Calculated properties

* trigonal Al<sub>3</sub>Cu<sub>2</sub> (P-3m1), free-standing 0.47 nm diameter [2-1-10] nanowire, 5 atoms per unit cell, composition Al<sub>3</sub>Cu<sub>2</sub>: r2SCAN meta-GGA bond deficit of the ideal cut normalised to the bulk bond count (r<sub>cut</sub> = 3 Å) 50 %, ratio of undercoordinated to total atoms N<sub>uc</sub>/N<sub>tot</sub> for the ideal bulk truncation 100 %